Simulation summary

r²SCAN gives NdLuO3 in Pnma a mass density of 8.52 g/cm³ and an energy relative to competing phases of 12 meV per atom.
r²SCAN gives NaLiRh5Au5In20 in Cm, No. 8 a mass density of 9.29 g/cm³, an energy relative to competing phases of 36 meV per atom, an atomisation energy per atom of 3.33 eV atom⁻¹ and a DOS at EF of 0.38 per eV per atom.
r²SCAN gives Fe22GaB6 in F-43m, No. 216 a mass density of 7.45 g/cm³, an energy relative to competing phases of 44 meV per atom, an atomisation energy per atom of 5.04 eV atom⁻¹ and a DOS at EF of 0.49 per eV per atom.
r²SCAN+rVV10 gives Sr2HfSe4 in Pbca, No. 61 a mass density of 5.46 g/cm³, an energy relative to competing phases of 79 meV per atom and an atomisation energy per atom of 5.00 eV atom⁻¹.
r²SCAN+rVV10 gives SnSb2Te in R3m, No. 160 a mass density of 6.41 g/cm³, an energy relative to competing phases of 18 meV per atom, an atomisation energy per atom of 3.01 eV atom⁻¹ and a DOS at EF of 0.04 per eV per atom.
r²SCAN gives LiB6C in Immm, No. 71 a mass density of 2.50 g/cm³, an energy relative to competing phases of 31 meV per atom and an atomisation energy per atom of 6.04 eV atom⁻¹.
GGA-PBEsol predicts that Si4N5 in C2/m, No. 12 has a mass density of 2.92 g/cm³ and an energy relative to competing phases of 80 meV per atom.
r²SCAN+U gives Na20CoMo9O40 in I-4, No. 82 a mass density of 3.63 g/cm³ and an energy relative to competing phases of 33 meV per atom.
r²SCAN+rVV10 predicts that AgAlPo2 in I-42d, No. 122 has a mass density of 6.87 g/cm³, an energy relative to competing phases of 41 meV per atom and an atomisation energy per atom of 3.08 eV atom⁻¹.
r²SCAN predicts that CsCl-type CaPd has a mass density of 5.65 g/cm³, an energy relative to competing phases of 11 meV per atom, an atomisation energy per atom of 3.75 eV atom⁻¹ and a DOS at EF of 0.33 per eV per atom.
r²SCAN+U+rVV10 gives MnTa2F12 in R-3, No. 148 a mass density of 5.30 g/cm³ and an energy relative to competing phases of -39 meV per atom.
r²SCAN predicts that Hf6IrGa2 in P-62m, No. 189 has a mass density of 13.09 g/cm³, an energy relative to competing phases of 41 meV per atom, an atomisation energy per atom of 6.20 eV atom⁻¹ and a DOS at EF of 0.97 per eV per atom.